Calculated properties

Task: estimate the HSE result for Ag2CdSiSe3Te [Cm, monoclinic].
Answer: heat of formation -0.42 eV atom⁻¹

Task: estimate the RPA@PBEsol result for MnNi2Al4 [R-3m, rhombohedral] (remark: doubtful: it includes the strain energy of another functional's geometry).
Answer: heat of formation -0.47 eV atom⁻¹

Q: What does HSE give for B4PBiSb2 [Pmm2, orthorhombic] (remark: doubtful: it includes the strain energy of another functional's geometry)?
A: The heat of formation is 0.36 eV atom⁻¹.

Q: What does GGA-PBEsol give for LiNbOsSn [F-43m, cubic]?
A: The heat of formation is -0.31 eV atom⁻¹.

Task: estimate the HSE result for Zr6FeCu5 [Immm, orthorhombic] (remark: doubtful: it includes the strain energy of another functional's geometry).
Answer: heat of formation 0.00 eV atom⁻¹

Q: What does HSE give for CsRbOsO4 [C2]?
A: The heat of formation is -1.28 eV atom⁻¹.

Task: estimate the MS1 result for Cs2AgAuS2 [Ama2, orthorhombic] (remark: doubtful: it includes the strain energy of another functional's geometry).
Answer: heat of formation -0.61 eV atom⁻¹

Q: What does BEEF-vdW give for NaSrSnNbO6 [F-43m, cubic]?
A: The heat of formation is -2.41 eV atom⁻¹.